According to optPBE-vdW, Bi8Se3 (No. 12) has a theoretical HOMO-LUMO gap of 0.000 eV. According to PBEsol, the (100) surface of InSbSe3 (Pnma) (10.1 Å film) has a γ_surf of 0.29 J/m2. According to PBEsol, Ga2Al5GeSb8 (P1) (close pair) has a theoretical HOMO-LUMO gap of 0.000 eV. At the PBE0 level, BaSr3O4 (No. 221) shows a theoretical maximum bandgap in the neighbourhood of the Fermi energy of 4.665 eV and a theoretical HOMO-LUMO gap of 4.665 eV. According to r²SCAN, Pd-site Cu (Cu_Pd) in YPdZn4 (No. 216) (sublattice concentration 1/4) has an average DOS within approximately ±0.4 eV of the Fermi level of 0.477 states/eV per atom. At the PBEsol level, Si-site Ir (Ir_Si) in chalcopyrite ZnSiAs2 (sublattice concentration 1/8) (remark: doubtful) shows a substitutional energy of 1.58 eV. According to r2SCAN+D3(BJ), Sc2BiSbTe6 (Pm) has a directionally averaged hole effective mass (harmonic mean) of 0.569 m_0. According to LDA, a neutral Te-on-Se antisite defect (Te_Se) in a sheet of ZrSeTe (vs. pure elements, 48 atoms/cell) (remark: doubtful: it includes the strain energy of another functional's geometry) has a formation enthalpy of 0.78 eV. At the PET-OMat-S+D3(BJ) (machine-learned potential) level, RbLiCl2(100) surface (No. 63) (8.2 Å slab) shows a γ_surf of 0.31 J/m2. According to r²SCAN, Si substituting for In in InB4P5 (Imm2) (1 in 5) has a length of lattice vector a of 3.326 angstrom, a cell parameter along the b axis of 17.20 angstrom, a c lattice constant of 4.772 angstrom, a mean distance between the dopant and its 4 nearest neighbours of 2.256 angstrom and a relative variation of the volume per atom of -1.557 %. At the PBEsol level, a neutral missing S atom (Va_S) in V4AuC2S (No. 187) (supercell of 32 atoms) shows an average DOS within approximately ±0.4 eV of the Fermi level of 0.662 states/eV per atom. According to PBEsol, InGaF6(11-20) surface (No. 148) (7.8 Å slab) has an ionization potential of 9.72 eV.